DFT results

rev-vdW-DF2//r²SCAN+rVV10 gives the AlCl3/GaN(10-10) adsorption system with a bare substrate (molecularly adsorbed at 1.01 per nm²) (remark: not checked against measurements; at best metastable, as a reacted form is lower in r2SCAN+rVV10) an adsorption energy relative to ½ Al<sub>2</sub>Cl<sub>6</sub> of -2.49 eV. ωB97M-V//r²SCAN+rVV10 predicts that AlCl3 on monoclinic HfO2(001) after fluorination to 7.6 bridging F per square nanometre (molecularly adsorbed at 0.95 per nm²) (remark: not checked against measurements; one of several forms of this termination; the surface is metastable, as it has a lower form) has an adsorption energy relative to ½ Al<sub>2</sub>Cl<sub>6</sub> of -1.80 eV. ωB97M-V//r²SCAN+rVV10 predicts that BH3 adsorbed on Si(100)-(2×1), with one Cl on each dimer atom (coverage 0.85 per nm², intact) (remark: not checked against measurements; at best metastable, as a reacted form is lower in r2SCAN+rVV10) has an adsorption energy relative to ½ B<sub>2</sub>H<sub>6</sub> of 0.62 eV. rev-vdW-DF2 on r²SCAN+rVV10 geometries predicts that a single H<sub>2</sub>O molecule on freestanding graphene with a pore formed by removing two fused rings (ten carbons) and capping each of the 8 edge atoms with one H (remark: r2SCAN+rVV10 missed its lab check on the few such cases measured) has an energy of the physisorbed state relative to the separated adsorbate and surface of -0.310 eV. r²SCAN+rVV10 gives AlMe2Cl adsorbed on bare α-quartz SiO2(0001), closed by siloxane bridges (intact molecule, surface coverage 0.70 nm^-2) (remark: not checked against measurements) an adsorption energy relative to ½ [AlMe2Cl]2 of 0.12 eV. r²SCAN+rVV10 predicts that AlMe3 adsorbed on hydroxylated α-Al2O3(0001), with 5.1 terminal OH and 5.1 bridging OH per nm² (intact molecule, surface coverage 0.73 nm^-2) (remark: not checked against measurements) has an adsorption energy with respect to half a free trimethylaluminum dimer of -0.91 eV. rev-vdW-DF2 on r²SCAN+rVV10 geometries gives the O<sub>2</sub> + holey h-BN system (one molecule on a free-standing single layer, six atoms of one ring removed, 6 rim atoms bearing one H apiece) (remark: r2SCAN+rVV10 missed its lab check on the few such cases measured; the molecule can also react with the sheet) an energy of the physisorbed state relative to the separated adsorbate and surface of -0.102 eV.